Calculations on SiH₂Cl₂* on CoSi₂(111) (Si-terminated) with 5.4 Co per nm² pre-adsorbed (1.12 nm² cell) with rev-vdW-DF2 (remark: this method missed its lab check on clean surfaces; an adsorbed state may be short-lived; it may split as it lands; it binds differently on the clean surface) yield a weakening of adsorption relative to the clean surface (positive if weaker) of -2.05 eV.
Calculations on subsurface interstitial N under the Si-terminated NbSi2(10-12) surface (the most weakly bound atom of an adsorbed layer of 4.9 N atoms/nm² (5 per cell), with the others left on the surface, most stable site 2.15 to 4.3 Å deep) with RPBE on rescaled rev-vdW-DF2 geometries (remark: the same calculation in rev-vdW-DF2 missed its lab check on pure metals) yield a relative energy vs. surface N of 1.64 eV.
Calculations on WCl₆ on the fully Si–H terminated Si(111) surface (coverage 0.87 per nm², intact) with HSE06-D3//r²SCAN+rVV10 (remark: not checked against measurements; the program warned about an electronic state; the gap nearly closes, so it's sensitive to the cell and method) yield an adsorption energy, defined as E(adsorbate/surface) − E(surface) − E(free adsorbate) of -0.60 eV.
Calculations on the band of the W-O stretch of O bonded to Hf and three W (mixed with the Hf-O stretch of O bonded to Hf and three W; Hf-O stretch of O bonded to Hf and two W; the highest in wavenumber of 3 such; one mode per cell) at the reacting site after the step HfCl4 → HfCl3* + Cl* on W(110), with half a layer of O in threefold hollows (2×1) (1.1 nm² cell) with PBEsol (remark: such values missed their lab check in r2SCAN+rVV10; the product may have lower forms) yield a ν̃_harm of 559 cm-1.
Calculations on Ge on B's site in BN (F-43m) (charge +1) with PBEsol (partly with r²SCAN force constants) + T-matrix (remark: not checked against measurements; the defect's scattering is probably a little low; a charged defect's resonance can depend on the cell's size; from a small supercell, whose images affect the defect strongly) yield a lowest resonant phonon-scattering frequency, sharp or broad, from the scattering phase shifts of 7.6 THz.
With HISS, we obtain for a Mo_{Ga} center in β-Ga₂O₃ (C2/m, monoclinic) (on the Ga site with 6 O neighbours at a mean 2.00 Å, net spin 1 μB at charge +2 and 2 μB at charge +1) (remark: such values missed their lab check) a Franck–Condon shift dFC in charge state +2, from the geometry of charge state +1 of 1.09 eV, a S (q = +2, from the q = +1 geometry) of 22, an effective harmonic phonon energy of the q = +2 potential energy curve in the +2/+1 configuration coordinate diagram of 44 meV, a Franck–Condon shift dFC in charge state +1, from the geometry of charge state +2 of 1.14 eV, a S (q = +1, from the q = +2 geometry) of 23 and an effective harmonic phonon energy of the q = +1 potential energy curve in the +2/+1 configuration coordinate diagram of 44 meV.
Calculations on an O atom (bonded to 4 Al at 1.78 to 2.16 Å; 5.2 Å into the amorphous Al2O3 from the electrode's outer plane) in a stack of TaN(001)–amorphous Al₂O₃–TaN(001) junction with PBEsol ΔSCF on r²SCAN geometries (remark: atoms' shifts narrowly missed their lab check; one small model of the interface; the stack has a lower, rebuilt form; the shift's zero is unsure by a few tenths of an eV) yield a ΔBE(O 1s) vs. the mean in amorphous Al₂O₃ at 3–5.5 Å from the metal of 0.54 eV, an initial-state O 1s CLS relative to the average line 3 to 5.5 Å into the amorphous Al₂O₃ from the metal of 0.45 eV and a final-state contribution to the O 1s core-level shift relative to the mean line in amorphous Al₂O₃ 3 to 5.5 Å from the metal of 0.09 eV.
Calculations on Al/Mo co-doped tetragonal HfO₂ (P42/nmc) with 6.25% Al and 3.12% Mo on the cation sites (stress-free, one quasi-random Hf29Al2MoO64 cell) with r²SCAN+rVV10 (remark: the tetragonal cell is distorted, and is tetragonal only on average) yield an Al effective coordination number of 4.0, a mean bond length around Al of 1.799 Å, a Hf effective coordination number of 6.3, a mean bond length around Hf of 2.118 Å, a Mo effective coordination number of 4.9 and a mean bond length around Mo of 1.860 Å.
With HISS, we obtain for a Ge vacancy defect near the (001) Ge/HfO₂ interface (1.8 Å into the Ge from interface 1, the upper (001) face of Ge against HfO2, at a site bonded to 4 Ge) (remark: one site in one model; the defect moves or rebonds away from this site; includes a wider rearrangement of the stack; the same calculation in HSE06 missed its lab check) a (+4/+3) charge transition level above the Ge VBM of 0.04 eV and a (+3/+2) charge transition level above the Ge VBM of 0.27 eV.
Calculations on CNH(a) → CN(a) + H(a) on the Al-terminated (101̄1) face of Ni₂Al₃ with r²SCAN+rVV10//rev-vdW-DF2 (remark: not checked against measurements) yield a reaction energy with each species adsorbed separately of -0.07 eV.
Calculations on a Si atom (bonded to 3 C at 1.85 to 1.88 Å; 2.0 Å from the defect's centre; 3.2 Å into the 4H-SiC from the interface at the Si face (0001) of 4H-SiC) at a C vacancy (charge +2; 3.8 Å into the 4H-SiC from the interface at the Si face (0001) of 4H-SiC) in a stack of SiO₂ on 4H-SiC(0001) and (000-1) with HSE06 ΔSCF (remark: atoms' shifts narrowly missed their lab check; one small model of the interface; the frozen core made Si's shifts 12% too large in test molecules) yield a Si 2p core-level shift relative to the same atom in the defect-free structure of 1.08 eV.
Calculations on the Si_Al substitutional defect at the coincidence interface between IrAl(110) and O-terminated SiO₂(0001) (α-quartz) (one solute atom per 1.27 nm², matched at 10:6 surface cells, rotated by 0°, SiO2 strained by 1.4% and -0.6%) with r2SCAN (remark: this method missed its lab check; an idealized interface, with no sites tried inside the SiO2; the partner has distorted; the host has moments that may be an artifact; the conductor would break within itself first; the fracture surfaces are metastable; the bare oxygen-rich face may have a lower form) yield a Rice-Wang ΔW_sep per solute, solute retained on the cleaved IrAl surface (< 0 embrittling) of -0.48 eV and a segregation-induced change in W_sep per unit area (solute staying on the IrAl fracture surface) of -0.06 J m⁻².
With HSE06 ΔSCF on r²SCAN geometries, we obtain for the (S_{As}–N_{As}) defect complex in zinc-blende GaAs (F4̄3m, cubic) (charge +1, atom: S with 4 Ga at 2.46 to 2.62 Å, part of the defect) (remark: such values missed their lab check, which had only other elements; one k-point can split like atoms by about 0.3 eV) a S 2p BE shift referenced to the sulfur-on-arsenic defect with charge +1 of -0.12 eV.
With LDA on PBEsol geometries, we obtain for randomly distributed N interstitials in Co1 Si1 (P2₁3, cubic) (6.2 per 100 lattice sites, begun with parallel moments) a mean absolute local magnetic moment of 0.00 μB and a max. abs. site magnetic moment of 0.00 μB.
Calculations on interstitial-type O defect near the boundary of non-crystalline Al₂O₃ on non-crystalline InGaZnO₄ (4.4 Å into the amorphous InGaZnO4 from interface 1, bonded to 2 O at charge +2, bonded to 2 Ga + 1 Zn at charge -2) with TASK (remark: one site in one model; a metastable level in HSE06; the glass itself may hold the carrier; the defect moves or rebonds away from this site; not converged with the cell's size; the same calculation in HSE06 missed its lab check) yield a (0/-1) charge transition level above the VBM of amorphous InGaZnO₄ of 0.70 eV.
Calculations on a single K adatom on suspended single-layer 1H-MoS₂ in which one vertical S pair is replaced by O (where it lands, in a periodic sheet of 81 atoms) with r²SCAN+rVV10 (remark: the spin state depends on the k-mesh) yield an E_HOMO vs. vacuum level on the side with the atom of -3.67 eV and a LUMO level, with the atom-side vacuum level as zero of -3.59 eV.